Calculated properties

With r2SCANh, we obtain for RbHgBiBr₃Cl₃ (space group P1) (remark: doubtful: it includes the strain energy of another functional's geometry) a mixing energy relative to RbHgBiBr₆ and RbHgBiCl₆ in the P312 structure of -4.288 meV/atom.
With HSE06, we obtain for RbHgBiBr₅Cl (space group P1) (remark: doubtful: it includes the strain energy of another functional's geometry) a mixing energy relative to RbHgBiBr₆ and RbHgBiCl₆ in the P312 structure of -0.819 meV/atom.